Computed values

r2SCAN ΔSCF on r2SCAN+rVV10 geometries gives a surface Cu atom (bonded to 9 Cu, and to Br of the adsorbate; level with the adsorbate-free surface's top heavy atom; one of 4 alike) beside intact adsorbed TiBr4 on adsorbate-free Cu(111) (coverage = 1.14/nm2) (remark: its lab check passed, but had no case like this) a Cu 2p3/2 core-electron binding energy (CEBE) from EF on a scale anchored to one measured line of 932.63 eV, a Cu 2p3/2 CLS relative to the substrate component of -0.17 eV, an initial-state term of ΔEB(Cu 2p3/2) relative to the substrate line of -0.34 eV and a final-state term of ΔEB(Cu 2p3/2) relative to the substrate peak of 0.17 eV.
ωB97X-D3(BJ) predicts that the transition state for Al(CH₃)₃ + cyclo[CH₂SiH₂CH₂SiH₂] → Al(CH₂SiH₂CH₂SiH₂CH₃)(CH₃)₂ in the gas phase (singlet path; second reactant: a molecular model of a carbosilane ring of two Si; surface modeled: a low-k organosilicate) has a length of the Al-C bond being cleaved of 2.09 angstrom, a Mayer bond order for the Al-C bond being cleaved of 0.60, a length of the Si-C bond being cleaved of 2.17 angstrom, a Mayer bond order for the Si-C bond being cleaved of 0.55, a r_Al–C (forming bond) of 2.10 angstrom and a Mayer bond order of the forming Al-C bond of 0.56.
r2SCAN meta-GGA gives an O atom (of a hydroxyl; neighbours In at 2.22 Å (which has 5 O), In at 2.23 Å (6 O), In at 2.41 Å (3 O); H at 0.972 Å; 0.97 Å from the defect) at interstitial H (charge -1; as a hydroxyl; nearest metals In at 2.5 Å, In at 2.7 Å, Zn at 2.8 Å, In at 2.8 Å and In at 3.1 Å) in low-density a-InGaZnO₄ model with ρ = 5.24 g·cm⁻³ (remark: not checked against measurements; a learned potential made the glass; metals trap two of the electrons, and in HSE06 such forms are almost never as stable as charge +1; includes a lasting rearrangement of the glass; without the cell's charged background, about 0.2 eV higher per unit of positive charge; with the core hole its sign may differ) an O 1s XPS binding energy shift (initial-state approximation) referenced to the mean of all O sites in the defect-free film of 0.98 eV and a change in the atom's initial-state O 1s binding energy on introducing the defect of 1.18 eV.
HSE06 hybrid DFT gives Sc₃GaC [Pm3̄m, cubic] (crystal structure from r2SCAN) (remark: its Fermi surface is small, so slight doping could change this greatly) a ⟨vF⟩ of 3.20 ×10⁵ m/s.